DFT results

r2SCAN predicts that Ag1 Ca2 Cu4 Ga3 (P-4m2) has a plasma frequency of 5.81 eV, an rms band velocity at the Fermi level of 7.38 ×10⁵ m/s, a ρλ of 11.3 ×10⁻¹⁶ Ω m², a minimum plasma frequency of 4.85 eV, an ωp,max of 6.24 eV and a resistivity–mean free path product along the best axis of 9.55 ×10⁻¹⁶ Ω m². r2SCAN gives Ag1 Pt2 Y4 (R-3m) an ε2 at 0.5 eV excluding the intraband (Drude) term of 84, an ε2 at 0.75 eV excluding the intraband (Drude) term of 43, an ε2 at 1 eV excluding the intraband (Drude) term of 29, an ε2 at 1.25 eV excluding the intraband (Drude) term of 19, an ε2 at 1.5 eV excluding the intraband (Drude) term of 14 and an ε2 at 2 eV excluding the intraband (Drude) term of 6.7. HSE06 gives Ca2 O8 Sr1 V2 (R-3) a theoretical band gap of 5.32 eV. r2SCAN+rVV10 predicts that Pu1 S3 Tl2 (P2_1/m) has a distance between the nearest plutonium and sulfur atoms of 2.60 angstrom and a distance between the nearest thallium and sulfur atoms of 3.01 angstrom. r2SCAN predicts that tetragonal molybdenum monoboride has an ε2 at 0.5 eV excluding the intraband (Drude) term of 79, an ε2 at 0.75 eV excluding the intraband (Drude) term of 68, an ε2 at 1 eV excluding the intraband (Drude) term of 53, an ε2 at 1.25 eV excluding the intraband (Drude) term of 40, an ε2 at 1.5 eV excluding the intraband (Drude) term of 34 and an ε2 at 2 eV excluding the intraband (Drude) term of 29. r2SCAN gives CrN (I4/m) (remark: metallic, and in good metals electrons carry most of the heat) a Pugh's ratio B/G of 2.63, a longitudinal sound velocity of 5.36 km/s, a S-wave velocity VS of 2.70 km/s, a Debye velocity of 3.02 km/s, a θ_Debye of 394 K and a minimum lattice thermal conductivity κ_min of 1.1 W/m-K. r2SCAN+rVV10 gives P3 Y7 (P6_3mc) a 4d-projected electron count per Y site in the occupied bands of 2.1, a mean energy of the filled yttrium 4d states measured from the Fermi level of -1.83 eV, a 3p-projected electron count per P site in the occupied bands of 3.9 and a mean energy of the filled phosphorus 3p states measured from the Fermi level of -3.57 eV. HSE06 predicts that Ba3AcMn2O8 (Amm2) has a largest magnitude of the magnetisation integrated over one Mn-centred atomic sphere of 3.15 μB.